DFT results

Task: estimate the DFT (LDA) result for the (100) surface of SrS3 (space group Aea2) (10.1 Å film).
Answer: electron affinity 3.7 eV

Q: What does DFT-PBEsol give for the (010) surface plane of LiNaSe2Zn (space group C2/m) (6.1 Å thick layer)?
A: The electron affinity is 3.4 eV.

Task: estimate the rVV10 result for a two-dimensional (2D) nanosheet of MoO6TeZn (space group P21212) (number of layers: 2).
Answer: electron affinity 5.2 eV

Task: estimate the DFT (r2SCAN) result for the (11-20) surface plane of Hg3MgSeTe3 (space group R3m) (4.5 Å thick layer).
Answer: electron affinity 3.7 eV

Q: What does HISS give for the (100) surface plane of CdSb2Sr2 (space group Cmc21) (9.5 Å thick layer)?
A: The electron affinity is 3.0 eV.

Q: What does HISS+SOC give for the (100) surface plane of α-sodium monouranate (11.4 Å thick layer)?
A: The electron affinity is 3.1 eV.

Q: What does DFT (r2SCAN) give for the (11-20) surface plane of Al3AsGaN3 (space group P3m1) (4.9 Å thick layer)?
A: The electron affinity is 3.8 eV.

Task: estimate the hybrid DFT (HSE06) result for the (11-20) surface plane of CdHgSSe (space group P3m1) (6.4 Å thick layer).
Answer: electron affinity 4.0 eV